| Crystal | Symmetry | System | Theory | Result |
|---|---|---|---|---|
| Ba3CaTa4Ir4 intermetallic | I4mm | +2.4% [100] uniaxial strain | OFR2 | DOS within ~0.4 eV of EF 0.835 states/eV per atom |
| Cd3Dy intermetallic | I4/mmm | -2.4% [110] uniaxial strain | DFT-PBEsol | DOS within ~0.4 eV of EF 1.402 states/eV per atom; strain energy per atom -15.19 meV/atom; σ (uniaxial, tension positive) -0.890 GPa |